| Formula | Symmetry | Case | Theory | Remark | Result |
|---|---|---|---|---|---|
| Rb4KNaAu2O2 | P4/mmm | -1.5% equibiaxial strain in (001) | PBEsol+D3 | - | energy relative to the unstrained cell 2.267 meV/atom; mean in-plane stress, positive in tension -0.899 GPa |
| Hf2SiGeO8 | Imm2 | - | LAK | - | electron effective mass 0.45 electron masses |
| Fe2AlB2 MAB phase | - | - | DFT-PBE | - | formation energy -0.40 eV per atom |
| tetragonal calcium titanium oxide | I4/mcm | uniaxially strained by +2.25% along [100], zero transverse strain | DFT-PBE | - | energy relative to the unstrained cell 4.698 meV/atom; uniaxial stress, positive in tension 5.878 GPa |
| HfTaN2 | P-6m2 | - | LDA+SOC | - | density of states within about 0.2 eV of the Fermi level 0.324 states/eV per atom; mean Fermi velocity 4.836 10⁵ m/s |
| Ti2PdZn | P4/mmm | - | DFT-PBEsol | - | lattice constant a 3.199 Å; lattice constant c 5.908 Å; density 7.349 g/cm³; mean distance to the nearest neighbour 2.698 Å; shortest distance from Zn to its first shell of neighbours 2.694 Å; longest distance from Zn to its first shell of neighbours 3.199 Å |
| CrCoNi2B4 | Pm | -1.5% equibiaxial strain in (001) | DFT (LDA) | - | computed band gap 0.00 eV |
| Ga2In3N4As | Imm2 | - | DFT-r2SCAN | - | volume 15.8 Å³ per atom |
| PdCo | P-3m1 | -2% equibiaxial strain in (0001) | MEAM (force field) | not the ground state | energy relative to the unstrained cell 12.55 meV/atom; mean in-plane stress, positive in tension -8.142 GPa |
| WTi2VS8 | Cmm2 | +1.2% biaxial strain in the (001) plane | GFN1-xTB (tight binding) | doubtful: it relaxed to a cell whose proportions differ from the given one's by over 8% | volume 18.6 Å³ per atom |
| Bi2InSb3Se9 | - | sheet | DFT-PBEsol | - | formation energy -0.32 eV per atom |
| full-Heusler MnNi2Ge | - | +3% strain applied along the [001] axis | DFT-PBE | - | magnetic moment 0.95 μB per atom |